Relaxed structures from a DFT study of S on Ge's site at the perfect screw dislocation in Ge (Fd-3m)

They can include metastable forms and reference structures, such as a clean host or a free molecule. Learned potentials proposed many of the starting structures, and made any amorphous part.

The defect in the dipole's cell (Ge575S, charge +2), relaxed in r2SCAN:
576
Lattice="21.2816 -19.7002 2.0054 20.7081 19.7002 -2.014 0 0 16.0607" pbc="T T T"
Ge 30.154 10.274 -0.966
Ge 13.864 6.903 -0.66
Ge 27.815 7.034 -0.708
Ge 13.866 9.362 -0.734
Ge 27.826 9.486 -0.734
Ge 16.183 10.203 -0.594
Ge 23.171 10.283 -0.551
Ge 16.185 12.666 -0.579
Ge 25.485 13.592 -0.597
Ge 18.55 6.135 -0.483
Ge 25.505 6.19 -0.521
Ge 20.863 6.978 -0.463
Ge 20.855 9.437 -0.519
Ge 23.166 12.745 -0.515
Ge 18.502 13.498 -0.491
Ge 25.509 3.732 -0.386
Ge 18.483 15.956 -0.375
Ge 18.584 3.677 -0.332
Ge 20.789 16.814 -0.34
Ge 20.733 19.269 -0.097
Ge 27.864 -0.398 0.036
Ge 16.448 0.377 -0.026
Ge 40.833 0.397 -0.042
Ge 14.191 -0.475 0.054
Ge 5.845 0.475 0.075
Ge 32.205 3.887 0.129
Ge 36.188 3.625 0.2
Ge 25.742 -3.673 0.418
Ge 14.114 -2.939 0.379
Ge 30.076 0.545 0.37
Ge 5.72 2.922 0.36
Ge 28.06 -2.828 0.562
Ge 8.052 3.672 0.623
Ge 11.834 -3.872 0.676
Ge 8.046 6.151 0.728
Ge 11.82 -6.292 0.762
Ge 30.451 -6.971 0.863
Ge 10.355 9.42 1.004
Ge 31.304 9.581 1.048
Ge 9.462 -6.968 1.098
Ge 10.36 6.953 1.088
Ge 31.262 7.168 1.065
Ge 32.765 -6.165 1.204
Ge 12.691 10.195 1.224
Ge 32.75 -3.679 1.292
Ge 28.945 6.31 1.315
Ge 26.666 10.3 1.32
Ge 7.066 -2.77 1.439
Ge 12.755 2.798 1.406
Ge 15.049 6.106 1.398
Ge 17.36 9.399 1.431
Ge 24.343 9.471 1.444
Ge 26.669 12.766 1.362
Ge 15.001 13.492 1.402
Ge 35.081 -2.924 1.51
Ge 28.765 3.887 1.459
Ge 17.369 6.938 1.496
Ge 24.343 7.012 1.494
Ge 19.678 10.236 1.484
Ge 19.672 12.694 1.512
Ge 21.985 13.54 1.514
Ge 4.753 -3.64 1.556
Ge 15.074 3.643 1.556
Ge 22.032 6.163 1.557
Ge 21.958 15.997 1.639
Ge 10.758 -0.566 1.674
Ge 19.756 2.852 1.714
Ge 26.557 2.911 1.68
Ge 22.058 3.704 1.701
Ge 34.99 -0.452 1.773
Ge 26.617 0.444 1.942
Ge 37.318 0.357 1.904
Ge 17.54 -0.456 2.044
Ge 24.363 -0.413 2.015
Ge 2.303 0.436 1.963
Ge 12.975 0.37 1.969
Ge 19.84 0.398 1.994
Ge 6.982 -0.336 2.104
Ge 20.052 -16.849 2.219
Ge 22.356 -15.986 2.265
Ge 22.226 -3.709 2.31
Ge 17.595 -2.913 2.284
Ge 37.249 2.798 2.255
Ge 22.324 -13.53 2.419
Ge 19.949 -7.008 2.442
Ge 15.288 -3.752 2.389
Ge 24.53 -2.857 2.357
Ge 4.549 3.74 2.371
Ge 17.664 -12.773 2.475
Ge 24.638 -12.687 2.501
Ge 17.646 -10.309 2.531
Ge 24.63 -10.227 2.541
Ge 19.964 -9.467 2.482
Ge 15.3 -6.208 2.53
Ge 22.263 -6.165 2.452
Ge 15.341 -13.613 2.58
Ge 26.948 -6.926 2.62
Ge 10.626 -2.888 2.622
Ge 26.947 -9.383 2.683
Ge 29.292 -3.656 2.692
Ge 32.251 3.935 2.687
Ge 12.965 -9.475 2.765
Ge 12.986 -7.028 2.758
Ge 29.284 -6.13 2.81
Ge 9.206 3.01 2.757
Ge 9.109 0.601 3.042
Ge 30.071 0.639 3.001
Ge 32.461 6.333 2.988
Ge 30.133 10.346 3.114
Ge 33.972 -7.049 3.209
Ge 8.293 -6.119 3.185
Ge 11.549 6.115 3.167
Ge 8.314 -3.647 3.287
Ge 31.601 -2.887 3.328
Ge 30.04 3.058 3.34
Ge 11.557 3.643 3.316
Ge 13.86 9.399 3.286
Ge 27.816 9.516 3.328
Ge 13.872 6.932 3.361
Ge 27.799 7.059 3.366
Ge 16.185 10.214 3.415
Ge 16.178 12.678 3.425
Ge 25.483 13.579 3.409
Ge 36.276 -3.739 3.52
Ge 18.545 6.125 3.531
Ge 25.491 6.21 3.515
Ge 20.853 9.429 3.494
Ge 23.169 10.274 3.465
Ge 23.166 12.733 3.497
Ge 18.497 13.507 3.519
Ge 38.59 -2.92 3.644
Ge 3.552 -2.841 3.62
Ge 16.266 2.816 3.626
Ge 20.859 6.97 3.553
Ge 18.481 15.967 3.635
Ge 18.579 3.666 3.685
Ge 25.46 3.754 3.68
Ge 20.786 16.819 3.675
Ge 23.183 2.887 3.757
Ge 38.552 -0.461 3.87
Ge 27.949 -0.34 3.901
Ge 33.927 0.413 3.883
Ge 40.85 0.397 3.938
Ge 20.714 19.274 3.938
Ge 3.392 -0.397 3.96
Ge 20.997 -0.428 4.035
Ge 16.311 0.37 3.997
Ge 23.277 0.432 4.011
Ge 13.992 -0.488 4.105
Ge 5.647 0.458 4.053
Ge 23.528 -16.812 4.246
Ge 18.856 -16.025 4.25
Ge 18.76 -3.734 4.309
Ge 21.065 -2.883 4.287
Ge 31.743 -0.567 4.282
Ge 36.033 3.662 4.305
Ge 21.158 -12.722 4.44
Ge 18.788 -6.192 4.444
Ge 25.734 -3.646 4.429
Ge 14.114 -2.936 4.395
Ge 5.721 2.921 4.373
Ge 33.687 2.856 4.37
Ge 18.843 -13.569 4.453
Ge 25.809 -13.504 4.511
Ge 21.14 -10.262 4.491
Ge 23.459 -9.42 4.534
Ge 16.473 -7.025 4.524
Ge 23.448 -6.959 4.485
Ge 28.049 -2.779 4.546
Ge 16.477 -9.485 4.554
Ge 25.767 -6.113 4.581
Ge 14.136 -12.769 4.65
Ge 28.129 -12.688 4.69
Ge 14.158 -10.313 4.708
Ge 28.125 -10.231 4.705
Ge 11.78 -3.677 4.655
Ge 7.997 3.861 4.677
Ge 11.775 -6.153 4.77
Ge 8.001 6.28 4.758
Ge 30.459 -6.988 4.883
Ge 30.454 -9.449 4.959
Ge 10.36 9.428 5.02
Ge 10.355 6.967 5.096
Ge 31.297 7.066 5.051
Ge 31.329 9.508 5.054
Ge 9.447 -6.907 5.163
Ge 32.814 -6.296 5.204
Ge 32.821 -3.874 5.265
Ge 29 6.195 5.322
Ge 12.689 10.209 5.269
Ge 7.08 -2.818 5.425
Ge 15.048 6.09 5.411
Ge 17.362 9.394 5.439
Ge 26.642 10.332 5.353
Ge 26.648 12.786 5.395
Ge 15.013 13.48 5.426
Ge 35.098 -2.926 5.521
Ge 12.768 2.76 5.455
Ge 28.958 3.719 5.46
Ge 17.368 6.931 5.51
Ge 24.333 7.018 5.526
Ge 24.332 9.477 5.472
Ge 19.681 10.234 5.497
Ge 19.676 12.696 5.52
Ge 21.992 13.543 5.524
Ge 4.761 -3.662 5.558
Ge 15.084 3.622 5.577
Ge 22.023 6.169 5.581
Ge 21.971 16.003 5.646
Ge 9.079 0.55 5.683
Ge 19.741 2.855 5.743
Ge 26.656 2.925 5.675
Ge 22.041 3.712 5.742
Ge 35.189 -0.453 5.782
Ge 37.452 0.372 5.925
Ge 26.81 0.476 5.924
Ge 17.535 -0.458 6.012
Ge 6.864 -0.388 5.968
Ge 24.498 -0.395 6.025
Ge 2.304 0.433 6.025
Ge 19.817 0.399 5.986
Ge 12.857 0.325 6.135
Ge 20.044 -16.851 6.222
Ge 37.271 2.817 6.232
Ge 22.352 -15.994 6.269
Ge 22.241 -3.693 6.33
Ge 17.586 -2.913 6.292
Ge 22.332 -13.537 6.433
Ge 15.282 -3.758 6.409
Ge 24.552 -2.841 6.382
Ge 4.549 3.739 6.379
Ge 17.659 -12.751 6.481
Ge 24.646 -12.693 6.517
Ge 17.65 -10.291 6.544
Ge 19.968 -9.454 6.5
Ge 19.958 -6.995 6.461
Ge 15.301 -6.215 6.538
Ge 22.274 -6.152 6.469
Ge 15.339 -13.585 6.59
Ge 24.631 -10.235 6.555
Ge 26.945 -6.955 6.626
Ge 9.208 2.874 6.621
Ge 32.474 3.658 6.637
Ge 12.97 -9.48 6.745
Ge 26.956 -9.42 6.69
Ge 12.977 -7.022 6.723
Ge 29.263 -3.667 6.672
Ge 29.268 -6.137 6.815
Ge 10.626 -3.017 6.79
Ge 31.718 -0.617 6.911
Ge 32.52 6.125 6.908
Ge 10.727 -0.608 7.069
Ge 30.159 10.275 7.124
Ge 8.266 -6.102 7.241
Ge 31.618 -3.027 7.195
Ge 11.527 6.108 7.175
Ge 33.973 -7.033 7.274
Ge 11.515 3.635 7.297
Ge 27.818 7.048 7.332
Ge 13.867 9.36 7.294
Ge 27.825 9.497 7.313
Ge 8.272 -3.638 7.355
Ge 30.193 2.898 7.423
Ge 13.864 6.902 7.369
Ge 16.187 10.194 7.426
Ge 16.193 12.65 7.434
Ge 25.481 13.596 7.446
Ge 36.288 -3.761 7.517
Ge 25.513 6.199 7.525
Ge 20.852 9.44 7.516
Ge 23.167 10.287 7.49
Ge 23.163 12.748 7.521
Ge 18.504 13.495 7.532
Ge 3.575 -2.844 7.625
Ge 18.549 6.138 7.552
Ge 20.863 6.98 7.578
Ge 18.493 15.953 7.642
Ge 38.595 -2.926 7.662
Ge 33.875 0.313 7.747
Ge 16.278 2.824 7.658
Ge 18.581 3.679 7.714
Ge 25.54 3.743 7.694
Ge 20.796 16.812 7.683
Ge 23.231 2.89 7.765
Ge 38.565 -0.474 7.909
Ge 20.745 19.267 7.918
Ge 3.535 -0.395 7.98
Ge 20.978 -0.424 8.027
Ge 27.847 -0.39 8.043
Ge 16.449 0.377 8.009
Ge 23.279 0.432 7.982
Ge 40.839 0.398 7.974
Ge 14.191 -0.475 8.088
Ge 5.852 0.468 8.102
Ge 23.525 -16.809 8.261
Ge 18.87 -16.018 8.257
Ge 18.754 -3.728 8.321
Ge 21.06 -2.879 8.299
Ge 30.067 0.557 8.3
Ge 36.1 3.631 8.311
Ge 21.158 -12.721 8.447
Ge 25.747 -3.667 8.445
Ge 14.116 -2.939 8.413
Ge 33.806 2.73 8.424
Ge 5.726 2.917 8.382
Ge 18.844 -13.563 8.453
Ge 25.812 -13.504 8.536
Ge 21.143 -10.262 8.503
Ge 23.46 -9.421 8.547
Ge 16.465 -7.03 8.541
Ge 23.449 -6.962 8.5
Ge 18.78 -6.188 8.458
Ge 14.142 -12.77 8.648
Ge 16.473 -9.489 8.571
Ge 25.77 -6.128 8.593
Ge 28.066 -2.818 8.583
Ge 8.055 3.67 8.648
Ge 14.145 -10.302 8.721
Ge 11.835 -3.872 8.712
Ge 28.124 -12.666 8.757
Ge 28.123 -10.213 8.751
Ge 11.822 -6.291 8.8
Ge 8.046 6.148 8.757
Ge 30.457 -6.975 8.891
Ge 30.459 -9.442 8.976
Ge 31.367 6.921 9.028
Ge 10.355 9.416 9.034
Ge 10.359 6.95 9.118
Ge 31.371 9.404 9.057
Ge 9.467 -6.966 9.171
Ge 32.774 -6.181 9.235
Ge 32.778 -3.7 9.316
Ge 29 6.279 9.317
Ge 12.691 10.187 9.256
Ge 12.749 2.797 9.438
Ge 29.057 3.864 9.426
Ge 15.045 6.106 9.429
Ge 26.669 10.296 9.366
Ge 26.669 12.764 9.404
Ge 15.021 13.441 9.428
Ge 35.122 -2.983 9.538
Ge 7.064 -2.773 9.485
Ge 17.364 6.941 9.528
Ge 24.354 7.011 9.538
Ge 17.356 9.401 9.464
Ge 24.345 9.472 9.484
Ge 19.672 10.239 9.517
Ge 19.667 12.697 9.544
Ge 21.978 13.544 9.547
Ge 4.749 -3.637 9.593
Ge 15.064 3.644 9.589
Ge 22.04 6.165 9.597
Ge 10.756 -0.566 9.711
Ge 35.058 -0.533 9.726
Ge 26.754 2.913 9.691
Ge 21.953 16.001 9.672
Ge 19.765 2.854 9.757
Ge 22.075 3.705 9.753
Ge 37.363 0.337 9.92
Ge 24.379 -0.401 10.046
Ge 2.313 0.436 9.985
Ge 12.972 0.369 10.002
Ge 19.842 0.399 10.03
Ge 26.642 0.447 9.972
Ge 17.54 -0.457 10.078
Ge 6.979 -0.337 10.142
Ge 20.063 -16.846 10.223
Ge 37.344 2.788 10.205
Ge 22.363 -15.984 10.282
Ge 22.234 -3.702 10.34
Ge 17.594 -2.915 10.316
Ge 22.323 -13.527 10.448
Ge 15.286 -3.76 10.422
Ge 24.541 -2.849 10.385
Ge 4.561 3.741 10.392
Ge 17.663 -12.765 10.491
Ge 24.638 -12.684 10.531
Ge 19.966 -9.463 10.512
Ge 19.953 -7.003 10.472
Ge 22.268 -6.16 10.482
Ge 15.344 -13.607 10.587
Ge 17.648 -10.304 10.558
Ge 24.633 -10.223 10.571
Ge 26.955 -6.919 10.648
Ge 15.3 -6.218 10.562
Ge 26.951 -9.379 10.712
Ge 29.313 -3.645 10.712
Ge 10.623 -2.891 10.657
Ge 32.641 3.543 10.659
Ge 12.984 -9.501 10.786
Ge 12.987 -7.049 10.789
Ge 29.297 -6.124 10.836
Ge 9.201 3.009 10.787
Ge 30.08 0.584 10.943
Ge 32.593 6.041 10.968
Ge 9.106 0.601 11.078
Ge 30.188 10.222 11.126
Ge 33.976 -7.061 11.243
Ge 8.296 -6.13 11.242
Ge 11.546 6.113 11.199
Ge 8.314 -3.652 11.335
Ge 31.642 -2.889 11.348
Ge 11.551 3.643 11.348
Ge 13.858 9.397 11.32
Ge 30.275 2.965 11.361
Ge 13.868 6.931 11.394
Ge 27.852 7.013 11.388
Ge 27.843 9.474 11.351
Ge 25.477 13.581 11.442
Ge 36.315 -3.814 11.524
Ge 25.53 6.192 11.542
Ge 20.847 9.433 11.525
Ge 16.184 10.208 11.455
Ge 23.163 10.278 11.496
Ge 16.179 12.667 11.47
Ge 23.16 12.737 11.529
Ge 18.54 6.128 11.562
Ge 20.855 6.973 11.582
Ge 18.495 13.503 11.556
Ge 38.611 -2.941 11.669
Ge 3.546 -2.837 11.655
Ge 16.257 2.814 11.655
Ge 18.567 3.667 11.713
Ge 25.583 3.734 11.692
Ge 18.48 15.962 11.675
Ge 20.783 16.818 11.713
Ge 23.262 2.886 11.78
Ge 38.591 -0.485 11.879
Ge 27.968 -0.36 11.923
Ge 34.053 0.23 11.869
Ge 3.387 -0.393 11.993
Ge 16.306 0.367 12.028
Ge 23.295 0.431 12.045
Ge 40.881 0.387 11.961
Ge 20.713 19.272 11.979
Ge 13.988 -0.494 12.137
Ge 21.008 -0.426 12.067
Ge 5.642 0.463 12.086
Ge 23.545 -16.811 12.26
Ge 18.923 -16.025 12.273
Ge 18.763 -3.737 12.34
Ge 21.069 -2.882 12.317
Ge 31.764 -0.538 12.282
Ge 36.221 3.615 12.269
Ge 14.11 -2.944 12.426
S 34.043 2.611 12.368
Ge 5.716 2.925 12.405
Ge 18.835 -13.571 12.475
Ge 25.81 -13.503 12.539
Ge 21.153 -12.722 12.471
Ge 21.138 -10.263 12.522
Ge 23.449 -6.959 12.514
Ge 18.788 -6.196 12.475
Ge 25.739 -3.649 12.456
Ge 16.479 -9.498 12.586
Ge 23.458 -9.42 12.564
Ge 16.474 -7.036 12.557
Ge 25.769 -6.115 12.611
Ge 28.059 -2.793 12.571
Ge 14.17 -12.789 12.655
Ge 28.129 -12.688 12.719
Ge 14.162 -10.332 12.742
Ge 28.126 -10.232 12.735
Ge 11.777 -3.693 12.685
Ge 7.994 3.861 12.708
Ge 11.778 -6.174 12.797
Ge 8 6.28 12.788
Ge 30.457 -6.992 12.912
Ge 30.453 -9.452 12.988
Ge 31.385 6.838 13.096
Ge 10.354 6.967 13.128
Ge 31.376 9.35 13.077
Ge 10.358 9.428 13.051
Ge 9.473 -6.993 13.183
Ge 32.81 -6.305 13.234
Ge 32.817 -3.885 13.301
Ge 12.687 10.209 13.302
Ge 15.046 6.089 13.442
Ge 29.036 6.142 13.361
Ge 26.651 10.316 13.364
Ge 26.653 12.772 13.412
Ge 35.133 -3.039 13.514
Ge 7.071 -2.808 13.455
Ge 12.763 2.759 13.485
Ge 29.123 3.673 13.508
Ge 17.364 6.933 13.543
Ge 24.341 7.01 13.539
Ge 17.359 9.396 13.479
Ge 24.337 9.47 13.49
Ge 19.677 10.236 13.53
Ge 15.006 13.477 13.47
Ge 4.755 -3.659 13.591
Ge 15.078 3.621 13.606
Ge 22.028 6.166 13.6
Ge 19.673 12.696 13.556
Ge 21.988 13.545 13.558
Ge 9.075 0.553 13.717
Ge 26.764 2.903 13.712
Ge 22.05 3.708 13.738
Ge 21.966 16.005 13.684
Ge 35.297 -0.605 13.775
Ge 19.745 2.852 13.752
Ge 37.513 0.334 13.944
Ge 17.533 -0.463 14.039
Ge 6.858 -0.381 14.002
Ge 19.816 0.396 14.012
Ge 26.847 0.455 13.964
Ge 24.518 -0.399 14.058
Ge 2.301 0.434 14.062
Ge 20.109 -16.859 14.23
Ge 12.854 0.325 14.164
Ge 37.39 2.783 14.239
Ge 22.396 -15.994 14.292
Ge 17.584 -2.919 14.32
Ge 15.278 -3.768 14.439
Ge 22.243 -3.698 14.359
Ge 24.558 -2.846 14.412
Ge 4.55 3.742 14.416
Ge 22.334 -13.536 14.461
Ge 17.641 -12.794 14.522
Ge 24.647 -12.692 14.546
Ge 19.957 -9.472 14.533
Ge 19.951 -7.008 14.492
Ge 22.27 -6.16 14.5
Ge 15.29 -13.62 14.637
Ge 17.633 -10.32 14.581
Ge 24.632 -10.234 14.585
Ge 15.296 -6.229 14.569
Ge 26.957 -9.42 14.72
Ge 26.943 -6.955 14.657
Ge 29.257 -3.669 14.703
Ge 9.204 2.876 14.655
Ge 12.971 -9.508 14.774
Ge 12.972 -7.043 14.754
Ge 29.266 -6.139 14.845
Ge 10.626 -3.02 14.815
Ge 31.686 -0.593 14.912
Ge 10.725 -0.611 15.095
Ge 8.27 -6.116 15.235
Ge 31.605 -3.01 15.216
Ge 11.527 6.109 15.206
Ge 32.483 6.164 15.199
Ge 33.965 -7.032 15.31
Ge 11.513 3.636 15.329
Ge 8.273 -3.648 15.365
Ge 36.276 -3.762 15.578
Ge 33.931 0.146 15.643
Ge 38.588 -2.931 15.705
Ge 3.569 -2.841 15.659
Ge 34.098 2.545 15.72
Ge 16.28 2.823 15.68
Ge 30.035 2.903 15.688
Ge 23.207 2.881 15.76
Ge 38.559 -0.48 15.972
Ge 3.529 -0.393 16.017
Ge 23.277 0.425 16.005
Ge 20.976 -0.431 16.051
Ge 23.527 -16.809 16.304
Ge 18.957 -16.024 16.259
Ge 18.751 -3.735 16.35
Ge 21.058 -2.885 16.326
Ge 18.848 -13.574 16.491
Ge 21.16 -12.723 16.479
Ge 21.142 -10.266 16.534
Ge 23.446 -6.967 16.531
Ge 18.776 -6.196 16.488
Ge 25.812 -13.502 16.566
Ge 16.462 -9.503 16.609
Ge 23.459 -9.425 16.577
Ge 16.459 -7.039 16.573
Ge 25.766 -6.133 16.624
Ge 14.106 -12.79 16.734
Ge 28.124 -12.665 16.788
Ge 14.129 -10.311 16.763
Ge 28.122 -10.212 16.782
Ge 30.458 -9.439 17.007
